At the optB88-vdW//r2SCAN+rVV10 level, the reaction O-H* + Mo(MeCp)(CO)2(NO) → O-Mo(CO)2(NO)* + MeCpH (Mo(MeCp)(CO)2(NO) = dicarbonyl(methylcyclopentadienyl)(nitrosyl)molybdenum) at a full inhibitor layer of bis(dimethylamino)dimethylsilane (bound by SiMe2(NMe2)2 + H* → SiC4H12N* + C2H7N; 2.1 per nm²), less one molecule per cell, on OH-terminated amorphous SiO$_{2}$ (4.1 OH nm⁻²) (1.45 nm² cell) (remark: not checked against measurements; one patch of a glass that a learned potential made; the reference layer relaxed to a lower form; the slab has a lower form) shows a ΔE$_{r}$ for forming the adsorbed products from the non-interacting reactants of -0.27 eV and an energy of the separated products relative to the separated reactants of 1.03 eV.